Calculated properties

compound	symmetry	functional	longitudinal modulus, as AMSET was given it [GPa]
CsSO$_{2}$F (cesium fluorosulfinate)	Pnma	strained cells' stresses (r2SCAN)	24
MgBeGe$_{2}$P$_{4}$	I$\bar{4}$	strained cells' stresses (r2SCAN)	144